Simulation summary

Calculations on Sr2Pt2GaAl (Ibam) with DFT-r2SCAN yield a mean Sr Bader volume of 20.8 Å^3, a mean Pt Bader volume of 37.4 Å^3, a mean Ga Bader volume of 15.6 Å^3 and a mean Al Bader volume of 8.0 Å^3.
Calculations on Cu2AuGe4 (C2/m) with DFT-r2SCAN yield a mean Cu Bader volume of 12.8 Å^3, a mean Au Bader volume of 22.1 Å^3 and a mean Ge Bader volume of 18.0 Å^3.
With DFT-r2SCAN, we obtain for tetragonal Ag2SrF8 (I422, #97) a mean Ag Bader volume of 14.2 Å^3, a mean Sr Bader volume of 16.5 Å^3 and a mean F Bader volume of 15.5 Å^3.
With DFT-r2SCAN, we obtain for tetragonal Ru2SrP2 (I4/mmm, #139) a mean Sr Bader volume of 18.6 Å^3, a mean Ru Bader volume of 17.2 Å^3 and a mean P Bader volume of 19.6 Å^3.
With DFT-r2SCAN, we obtain for monoclinic CoBaN3 (C2/m, #12) a mean Ba Bader volume of 27.6 Å^3, a mean Co Bader volume of 16.4 Å^3 and a mean N Bader volume of 16.5 Å^3.
Calculations on tetragonal ThAc4P5 (I4/m, #87) with r2SCAN+rVV10 yield a mean Ac Bader volume of 25.9 Å^3, a mean Th Bader volume of 23.9 Å^3 and a mean P Bader volume of 33.7 Å^3.
With DFT-r2SCAN, we obtain for Hf2FeCoIr2Al2 (P-4m2) a mean Hf Bader volume of 11.8 Å^3, a mean Fe Bader volume of 14.6 Å^3, a mean Co Bader volume of 14.5 Å^3, a mean Ir Bader volume of 25.9 Å^3 and a mean Al Bader volume of 6.3 Å^3.
With DFT-r2SCAN, we obtain for orthorhombic W5Ti (Cmmm, #65) a mean Ti Bader volume of 9.5 Å^3 and a mean W Bader volume of 17.1 Å^3.
Calculations on Zr2CrRh (P4/mmm) with DFT-r2SCAN yield a mean Zr Bader volume of 14.8 Å^3, a mean Cr Bader volume of 18.4 Å^3 and a mean Rh Bader volume of 22.0 Å^3.
Calculations on tetragonal InPdRhMn (I-4m2, #119) with DFT-r2SCAN yield a mean Mn Bader volume of 11.4 Å^3, a mean Rh Bader volume of 18.4 Å^3, a mean Pd Bader volume of 17.7 Å^3 and a mean In Bader volume of 15.1 Å^3.
With r2SCAN+rVV10, we obtain for triclinic C14H15Cl2HgN3 (P-1, #2) a mean N Bader volume of 12.9 Å^3, a mean H Bader volume of 6.3 Å^3, a mean Hg Bader volume of 22.6 Å^3, a mean C Bader volume of 9.8 Å^3 and a mean Cl Bader volume of 33.6 Å^3.
Calculations on BaLa2CuS4 (Cmcm) with r2SCAN+rVV10 yield a mean Ba Bader volume of 26.9 Å^3, a mean La Bader volume of 21.6 Å^3, a mean Cu Bader volume of 13.9 Å^3 and a mean S Bader volume of 29.0 Å^3.